First-principles data

r²SCAN gives an O atom (bonded to 2 In and 1 Ga; 2.82 Å from the defect) at an O vacancy holding one H (charge -1; as H on metal; the missing O was bonded to 2 In and 2 Zn; nearest metals Zn at 1.9 Å, In at 2.2 Å, In at 2.3 Å, Zn at 2.3 Å and Zn at 3.0 Å) in amorphous multicomponent oxide with In, Ga and Zn cations in a mole ratio of 3:1:1 (remark: such values missed their lab check; a learned potential made the glass; it may ionize in a larger cell; metals trap two of the electrons, and in HSE06 such forms are almost never as stable as charge +1) a ¹⁷O C_Q of 2.66 MHz and an EFG tensor asymmetry of 0.71.
GGA-PBEsol predicts that polar orthorhombic (Pca21) HfO2 with Ba on 6.25% of the cation sites and Mo on 6.25% of the cation sites (stress-free, single Hf28Ba2Mo2O64 special quasirandom structure, collective polarization reversal through the Pbcm intermediate with oxygen crossing the cation planes) (remark: the same calculation in r2SCAN+rVV10 missed its lab check; real films switch at far lower fields) has an intrinsic coercive field from max. dE/dP along the path, forward switching of 16.1 MV/cm and an Ec,int from the path's maximum slope, backward direction of 15.1 MV/cm.
r²SCAN-D4/SMD//B3LYP-D4 predicts that the aqueous cleavage of the Si-H bond of Si(SiH3)2(OH)-H (a cluster model of silicon) by water (helped by NH3) (3 further explicit waters, etchant at 1 mol/L, associative path) (remark: this method missed its lab check) has a G(reactant complex) − G(separated reactants) at 25 °C of 4.7 kJ/mol, a Gibbs energy of activation for TS1 measured from the separated reactants (Si-O formation and H transfer, 25 °C) of 41.0 kJ/mol, a ΔG(INT1, adduct) at 25 °C relative to separated reactants of 39.7 kJ/mol, a Gibbs energy of the 2nd intermediate with respect to the infinitely separated reactants at 25 °C (bond ruptured, new group attached to the centre) of 45.7 kJ/mol and a G(product complex) − G(separated reactants) at 25 °C of -63.6 kJ/mol.
ωB97M-V/C-PCM//B3LYP-D4 gives the aqueous cleavage of the Si-Si bond of SiH(OSiH3)2-SiH3 (a cluster model of silicon's native oxide) by HF with H3O⁺ (3 further explicit waters, etchant at 1 mol/L, its parts already together, associative path) (remark: this method missed its lab check) a Δ‡G at 25 °C (greatest increase from the reactants or any preceding local minimum) of 146.0 kJ/mol and a log10 of the Eyring rate constant per bond (s⁻¹) at 25 °C and 1 M preassociated etchant of -12.8.
HSE06 on r²SCAN+rVV10 geometries gives HfSSe/HfS2 heterobilayer (top/bottom) in AbC/AcB stacking, upper layer Se-Hf-S bottom to top (stacking notation starts at the bottom, capitals mark anions, common in-plane lattice imposed on the layers) (remark: not checked against measurements) a theoretical bandgap of 1.4 eV.
GGA-PBEsol gives SrF2 in Fm-3m (fluorite-type structure, in tension along [110], other stresses relaxed) (remark: not checked against measurements; in r2SCAN an instability sets in before the peak) an engineering strain corresponding to the ideal tensile strength of 25 %.
rev-vdW-DF2 gives the band of the O-H stretch of OH bonded to Hf and Si (one mode per cell) at the reacting site after the step O-Hf(OMe)3* + H2O → O-Hf(OH)(OMe)2* + MeOH (earlier: Hf(OMe)4 monomer binds at O-H and loses OMe as MeOH) on α-cristobalite SiO2(101) with a single-silanol density of 4.9 nm⁻² (1.6 nm² supercell) (remark: not checked against measurements; the product may have lower forms) an IIR per cell (E ⊥ surface) of 10 km/mol.
r²SCAN+rVV10 gives an N atom (in H3N2; bonded to 2 H and N, and to Ga of the surface) of the adsorbed product of the step N2H4 → NHNH2* + H* (N2H4 dissociates at a bond to H) on GaAs(110) (clean surface) (at a coverage of 0.74/nm²) (remark: the product may have lower forms) a shortest N–H bond length of 1.02 Å, a length of the longest nitrogen–hydrogen bond of 1.03 Å, an interatomic distance between bonded N atoms of 1.47 Å, a nitrogen–gallium bond distance to the surface of 2.20 Å and a vertical distance above the highest heavy atom of the adsorbate-free surface of 1.1 Å.
optB88-vdW//rev-vdW-DF2 gives the reaction Ni(acac)* → Ni* + acac* on Ni/Si-terminated NiSi(010) (axes b < a < c) (acac: acetylacetonate) (remark: this method puts whole depositions too far uphill) a ΔE of reaction with adsorbates at infinite separation of -1.33 eV.
r²SCAN+rVV10//rev-vdW-DF2 predicts that the Si2Cl6* → 2 SiCl3* reaction on silicon-terminated tetragonal MoSi2(112) precovered with 6.5 chlorine atoms per nm² (1.24 nm² surface supercell) (remark: the same calculation in rev-vdW-DF2 missed its lab check on clean surfaces' barriers; the surface itself rearranges; the layer rearranges into a higher form than its reference, and a lower one may exist; may include a further rebuilding of the surface; a lower path, on which other bonds change too, may exist; the clean surface's value is doubtful) has a transition-state destabilization relative to the clean surface, both energies referenced to the gas (positive = less stable) of 3.20 eV.
r²SCAN on HSE06 geometries gives the titanium-silicon pair (Ti(Hf)–Si(Hf)) in HfO2 in Pca21, #29 (charge -3, spin 3/2, about C1 symmetry, nucleus: O with 1 Si at 1.70 Å and 2 Hf at 2.09 to 2.23 Å, 3.18 Å from the atom with the most spin) (remark: a state with opposed spins is lower; the ground state is unsure; the electron may be partly the host's own; in a test radical the isotropic part was over 25% off the all-electron value) a ¹⁷O Fermi contact term of -15.4 MHz and a ¹⁷O dipolar hyperfine coupling T (A∥ = a_iso + 2T) of -2.07 MHz.
HSE06 on r²SCAN geometries predicts that Mg interstitial at a threading edge dislocation in GaN in P63mc, #186 (Burgers vector 1/3⟨11-20⟩, line along [0001], glide plane (1-100), core structure: 8 ring, one defect per 10.4 Å of line) (remark: the same calculation in r2SCAN missed its lab check in Si; the clean core has a lower form, which was corrected for; the core shifts or is rebuilt, so it depends on the defects' spacing) has a segregation energy from the bulk (charge state +2) to the dislocation core (charge state +1), Fermi level at mid-gap, sign chosen so that positive means attraction of 3.85 eV.
PBEsol at r²SCAN's lattice predicts that the vacancy-carbon pair (V(Si)–C(Si)) in 4H-SiC (4H polytype, charge -2, Cs symmetry, local vibrational mode: the 2nd highest of 4 found about its light atoms, mostly of atoms other than the defect's C, in a phonon gap) (remark: its lab check passed, but had no case like this; the ground state's spin is unsure; further local modes may be missing) has a harmonic vibrational wavenumber of 692 1/cm.
DD-r²SCAN predicts that a substitutional carbon impurity at the lanthanum site in A-type La2O3 (net magnetization 1 μB (q = -2), 2 μB (q = -3), metastable geometry for q = -3) (remark: it has rearranged away from the named sites; one charge is never the lowest (negative U); the same atoms are lower as another defect; one vibration describes it poorly; from an extrapolated curve; such values missed their lab check) has a SHR in charge state -3, from the geometry of charge state -2 of 42.
r²SCAN-D4/SMD//B3LYP-D4 predicts that the aqueous-phase reaction of OH⁻ with Ge(GeH3)2F-GeH3 (Ge cluster model) that breaks the Ge-Ge bond (3 additional explicit water molecules, 1 M etchant, associative mechanism) (remark: this method missed its lab check) has a G(reactant complex) − G(separated reactants) at 25 °C of 22.9 kJ/mol, a ΔG(INT1, adduct) at 25 °C relative to separated reactants of -5.2 kJ/mol, a Gibbs energy of the 2nd intermediate with respect to the infinitely separated reactants at 25 °C (bond ruptured, new group attached to the centre) of 61.2 kJ/mol, a G_rel of the 3rd TS (H transfer, T = 25 °C, zero at separated reactants) of 68.8 kJ/mol and a G(product complex) − G(separated reactants) at 25 °C of 6.9 kJ/mol.
HSE06 (relaxed in HSE06) gives an interstitial N2 molecule in amorphous In-Zn oxide (In:Zn = 1:5) (Fermi level at the conduction band minimum, against N2 gas) (remark: a learned potential made the glass; not checked against measurements; without dispersion) a SD of E_f over sites next to voids (q = 0) of 0.49 eV.
HSE06 + one-dimensional multiphonon theory gives a substitutional rhodium impurity at the hafnium site in ordered Hf0.5Zr0.5O2 in Pc, #7 (net magnetization 1 μB (q = 0), 0 μB (q = -1)) (remark: the host also self-traps holes; from an extrapolated curve; other routes probably dominate; depends on where the coupling is taken; such values missed their lab check badly, and real capture can be far faster) a direct MPE hole capture cross section at 300 K (initial charge -1) of 1.4e-17 cm², a direct MPE hole capture cross section at 150 K (initial charge -1) of 9.7e-18 cm², a direct MPE hole capture cross section at 450 K (initial charge -1) of 2.8e-17 cm², a direct multiphonon hole capture coefficient at 300 K for the defect in charge state -1 of 1e-10 cm³/s and a thermal activation energy of σp near 300 K, hole capture by the defect in charge state -1 of 0.04 eV.
rev-vdW-DF2 gives SiH3SiHSiH3 adsorbed on Si-terminated TaSi2(10-12) precovered with 9.2 Cl per nm² (1.53 nm² cell) (remark: this method missed its lab check on clean surfaces; the surface itself rearranges; the layer rearranges into a higher form than its reference, and a lower one may exist; an adsorbate has partly split; an adsorbed state may be short-lived; the layer has a lower arrangement that the search missed; may include a further rebuilding of the surface; the layer is metastable) an E_ads − E_ads(clean surface), positive if weaker of 1.91 eV.
RPBE on rescaled r²SCAN geometries gives a free-standing 1.3 nm diameter [100] nanowire of HfSi2 in Cmcm (30 atoms per repeat, as Hf10Si20, 300 K, current along the wire) (remark: not checked against measurements; partly reconstructed from the ideal cut) a ballistic conductance for a Fermi level shift of -0.2 eV of 3.69 G₀, a ballistic conductance for a Fermi level shift of -0.1 eV of 2.65 G₀, a ballistic conductance for a Fermi level shift of +0.1 eV of 6.02 G₀ and a ballistic conductance for a Fermi level shift of +0.2 eV of 5.93 G₀.
HSE06 on r²SCAN+rVV10 geometries predicts that monoclinic (P21/c) HfO2 with Al on 12.5% of the cation sites and compensating vacancies on 3.12% of the O sites (clamped to the polar phase's (111) plane at -2% biaxial strain, in its own lowest orientation, one quasi-random Hf28Al4O62 cell) (remark: not checked against measurements; a more distorted form of the stress-free polar phase is lower) has an energy of the highest filled state with respect to the polar Pca2_1 film's, with the anions as the alignment reference of 0.01 eV and a conduction band minimum relative to that of the polar Pca21 film (aligned at the anions) of -0.02 eV.
r²SCAN+rVV10//rev-vdW-DF2 predicts that the reaction AlH(N(CH3)3)* → Al(N(CH3)3)* + H* on Al/Cu-terminated θ-CuAl2(101) (remark: this method puts whole depositions too far uphill) has a ΔE of reaction with adsorbates at infinite separation of -0.35 eV.
HSE06 on r²SCAN geometries predicts that a Zn atom (bonded to 4 O; 3.83 Å from the defect) at interstitial H (charge +1; as a hydroxyl; nearest metals In at 2.6 Å, In at 2.6 Å, In at 2.8 Å, Zn at 2.9 Å and Zn at 3.1 Å) in amorphous In-Zn oxide (In:Zn = 1:1) (remark: such values missed their lab check; a learned potential made the glass) has a zinc-67 quadrupolar coupling C_Q of 34.6 MHz.
r²SCAN-D4//ωB97X-D3(BJ) gives the gas-phase dissociative electron attachment e⁻ + AsCl2(NiPr2) → AsCl2⁻ + NiPr2 (remark: not checked against measurements; a ground state's spin is unsure) a thermodynamic threshold energy at 0 K of 0.68 eV.
HSE predicts that Y on Al's site in wurtzite AlN in P63mc (net spin 1 μB at charge +1 and 0 μB at charge 0) has a (0/+) charge transition level above the VBM of 0.11 eV and a (0/+) charge transition level below the CBM of 5.48 eV.